We ran r2SCAN meta-GGA on an O atom (bonded to 2 In and 1 Zn; 3.98 Å from the defect) at an O vacancy holding one H (charge +1; as H on metal; the missing O was bonded to 2 Ga and 1 Zn; nearest metals Ga at 1.7 Å, Ga at 1.8 Å, Zn at 3.4 Å, Ga at 3.9 Å and In at 3.9 Å) in low-density amorphous structure of InGaZnO4 at 5.24 grams per cubic centimetre (remark: not checked against measurements; a learned potential made the glass; without the cell's charged background, about 0.2 eV higher per unit of positive charge; with the core hole its sign may differ) and found that its initial-state O 1s binding-energy shift (relative to its element's mean in the defect-free film) is -0.22 eV and its initial-state O 1s binding-energy shift (relative to the same atom without the defect) is 0.00 eV.
We ran RPBE//r2SCAN+rVV10 on the reaction Zr* + HfCl4(g) → [1 Hf in Zr's place]* + ZrCl4(g) at a top Zr atom (originally bonded to 6 O) on clean m-ZrO2(-111) (1.33 nm² cell) (remark: not checked against measurements) and found that its reaction energy of the conversion is -0.01 eV.
We ran LAK on r2SCAN geometries on an H on metal at an O vacancy holding one H (charge -1; with two electrons trapped on metals) in amorphous In-Ga-Zn-O (In:Ga:Zn = 3:1:1) (remark: such values missed their lab check, which had only other elements; a learned potential made the glass; most sites may ionize in a larger cell; some sites include a lasting rearrangement of the glass; most sites are probably less stable than at charge +1) and found that its size of the quadrupole coupling C_Q of ²H (mean over 9 sites) is 0.064 MHz, its size of the quadrupole coupling C_Q of ²H (lowest of 9 sites) is 0.043 MHz, its size of the quadrupole coupling C_Q of ²H (highest of 9 sites) is 0.092 MHz and its scatter (1σ) of the size of the quadrupole coupling C_Q of ²H (over 9 sites) is 0.018 MHz.
We ran HSE06 ΔSCF on a Si atom (bonded to 3 N at 1.75 to 1.77 Å and 1 Si at 2.46 Å; 1.8 Å from the defect's centre; 2.2 Å into the amorphous Si3N4 from the interface at the Ga face (0001) of GaN) at an N vacancy (charge +1; 1.5 Å into the amorphous Si3N4 from the interface at the Ga face (0001) of GaN) in a stack of Si3N4 on the polar faces of GaN (remark: atoms' shifts narrowly missed their lab check; one small model of the interface; a bond of the stack has broken; the frozen core made Si's shifts 12% too large in test molecules) and found that its core-level Si 2p binding-energy shift (relative to the same atom without the defect) is -0.35 eV.
When Ru(10-11) slab with adsorbed cyclo[C(C(CH)(CH3))CHCHC(CH2)CHCH] is calculated with rev-vdW-DF2 (remark: this method missed its lab check), the formation energy (against CH4(g) and H2(g)) is 6.35 eV.
We ran r2SCAN meta-GGA on Ag_Mg in rock-salt MgO (charge -1) and found that its displacement of Ag from the lattice site is 0.00 Å.
We ran PBE0-D3(BJ)/SMD//B3LYP-D4 on Si-C bond breaking by F⁻ in the water-solvated SiF3-CH3 cluster model of a low-dielectric-constant organosilicate (4 further explicit waters, etchant at 1 mol/L, associative path) (remark: this method missed its lab check; no saddle was found, so a constrained structure stands in for it; in ωB97M-V/SMD it lies below a neighboring minimum, so is no barrier from that side) and found that its Gibbs energy of the first transition state relative to the separated reactants (Si-F forms, 25 °C) is 31.1 kJ/mol.
We ran r2SCAN meta-GGA on the Shockley partial of 90° character in SiC [F-43m, cubic] (Burgers vector 1/6⟨112⟩, line along ⟨110⟩, glide plane (111), core structure: glide set, with the single-period reconstruction, dipole array with cores 15 Å apart) (remark: not checked against measurements) and found that its smallest bond angle (at the C core) is 96 degrees, its largest bond angle (at the C core) is 134 degrees, its lowest change in an atom's Voronoi volume from the bulk (at the C core) is -8.4 % and its highest change in an atom's Voronoi volume from the bulk (at the C core) is 6.5 %.
When the etch step (*NH)2(*O)Si(OH) + HCl(g) → (*NH)(*O)SiCl(OH) + *NH2 (HCl breaking the Si-N back bond) on Si2N2O (amorphous, surface groups per nm²: 1.7 NH2, 3.4 OH, 3.4 NH) (at the Si that starts bonded to O at 1.62, O at 1.66, N at 1.70 and N at 1.73 Å, whose 1.73 Å bond breaks, 1.18 nm² cell) is calculated with HSE06-D3(BJ)//r2SCAN+rVV10 (remark: one patch of a glass that a learned potential made; one site of one small amorphous model; the surface is metastable, as it has a lower form), the theoretical gap of the thin slab with its surface states (before the step) is 5.19 eV, the highest occupied level of the slab (before the step, relative to vacuum) is -6.25 eV and the lowest unoccupied level of the slab (before the step, relative to vacuum) is -1.06 eV.
When the gas-phase electron-impact dissociative ionization GaCl2I + e⁻ → Cl⁺ + GaClI + 2e⁻ is calculated with PBE0-D3(BJ)//ωB97X-D3(BJ) (remark: not checked against measurements), the thermochemical threshold energy at 0 K is 16.94 eV.
When LuPt [Pnma, orthorhombic] (r2SCAN structure, axes b < c < a) is calculated with LAK, the product ρλ of resistivity and mean free path (constant mean free path, along a) is 14.9 ×10⁻¹⁶ Ω m², the product ρλ of resistivity and mean free path (constant mean free path, along b) is 11.9 ×10⁻¹⁶ Ω m², the product ρλ of resistivity and mean free path (constant mean free path, along c) is 22.6 ×10⁻¹⁶ Ω m² and the product ρλ of resistivity and mean free path (constant mean free path, from the conductivity's mean over directions) is 15.3 ×10⁻¹⁶ Ω m².
We ran HSE06 hybrid DFT on the Zr_Si–V_O complex in α-quartz SiO2 (charge +1, spin 1/2, about C1 symmetry, nucleus: O with 1 Si at 1.63 Å and 1 Zr at 1.89 Å, 4.57 Å from the atom with the most spin) (remark: this charge is never the stable one) and found that its principal ¹⁷O hyperfine value (smallest in size) is 0.85 MHz, its principal ¹⁷O hyperfine value (middle in size) is 1.50 MHz, its principal ¹⁷O hyperfine value (largest in size) is -5.30 MHz and its core-polarization part of the isotropic ¹⁷O hyperfine coupling is 1.52 MHz.
When GaN [P6_3mc, hexagonal] (wurtzite structure, in shear on (11-22) along [11-2-3], other stresses relaxed) is calculated with r2SCAN meta-GGA (remark: not checked against measurements), the engineering shear strain at the peak stress is 23.2 %.
We ran r2SCAN+rVV10 on a C atom (in CH3; bonded to 3 H, and to Ir of the surface) of the adsorbed product of the step SiMe3* → SiMe2* + Me* (earlier: SiMe3(NMe2) dissociates at its bond to NMe2) on adsorbate-free Ir (111) facet (coverage 0.98 per nm²) (remark: the product may have lower forms) and found that its bond length C-H is 1.09 Å, its bond length C-Ir (to the surface) is 2.11 Å and its height above the adsorbate-free surface's top heavy atom is 2.2 Å.
We ran PBEsol on HSE06 geometries on Cu on Zn's site in wurtzite ZnO [P63mc] (charge +1, spin 1, about C1 symmetry) and found that its net spin on all the Cu atoms is 0.79 electrons, its net spin on all the O atoms is 1.05 electrons and its net spin on all the Zn atoms is 0.16 electrons.
We ran one-shot HSE06 on r2SCAN+rVV10 orbitals and geometries on a vacuum-separated HfO2 (011) slab containing 8 cation planes and constructed from the non-centrosymmetric orthorhombic structure (space group Pca2_1) (polar axis c, in-plane lattice relaxed, with areas as cut, with 1 × (OH⁻ added on the positive face and H⁺ added on the negative face) per 37 Å² cell) (remark: not checked against measurements; rough, as the bare film leaves this phase) and found that its energy change from the bare film (per pair of charges put on the faces, taking up H2O, negative if favorable) is 0.606 eV.